Calculated properties

SrPbHf2O6 [Imm2, orthorhombic]; SevenNet-0+D3(BJ) (machine-learned potential); K0: 167 GPa
MgRh3B [Pm-3m, cubic]; vdW-DF3-opt1; Hill-averaged Poisson ratio: 0.276; polycrystalline longitudinal sound velocity: 6.247 km s⁻¹; isotropic aggregate VS: 3.477 km s⁻¹; Debye temperature from elastic wave velocities: 484.5 K
ScZnAg2 [P4mm, tetragonal]; r2SCAN+SOC; DOS near EF (about ±0.2 eV): 0.589 states/eV per atom; mean Fermi speed: 4.313 10⁵ m/s
PbSiO4 [I-4, tetragonal]; LDA (remark: doubtful: it includes the strain energy of another functional's geometry); enthalpy of formation: -1.85 eV per atom
Mg2Si [Fm-3m], +2% biaxial strain in the (111) plane; AM05; strain energy per atom: 6.351 meV atom⁻¹; mean biaxial stress (tension positive): 2.412 GPa
Sr2Ir2GaSi [P4mm, tetragonal]; MS2 (remark: doubtful: it includes the strain energy of another functional's geometry); enthalpy of formation: -0.54 eV per atom
ZnHfPtPd [F-43m, cubic]; HSE06; DOS near EF (about ±0.2 eV): 0.414 states/eV per atom; mean Fermi speed: 7.188 10⁵ m/s
LaTeF [P4/nmm, tetragonal]; SOGGA; enthalpy of formation: -2.70 eV per atom